We ran LAK on r2SCAN geometries on an O atom (neighbours Ga at 1.79 Å (which has 4 O), Ga at 1.79 Å (4 O); 2.96 Å from the defect) at an O vacancy holding one H (charge +1; as H on metal; the missing O was bonded to 1 Ga and 2 Zn; nearest metals Zn at 1.9 Å, Zn at 2.1 Å, Ga at 2.1 Å, Zn at 2.8 Å and In at 3.3 Å) in non-crystalline InGaZnO4 (remark: such values missed their lab check; a learned potential made the glass; includes a lasting rearrangement of the glass; the sign means little, as η is near 1) and found that its quadrupole coupling C_Q of ¹⁷O is -4.04 MHz and its field-gradient asymmetry η is 0.96.